Computed values

According to DFT (r2SCAN), orthorhombic Sn₂PbCdSeTe₃ (space group No. 47) (remark: doubtful: it includes the strain energy of another functional's geometry) has an alloy formation enthalpy from the Pmmm parent compounds Pb₃CdSeTe₃ and Sn₃CdSeTe₃ of -2.686 meV atom⁻¹.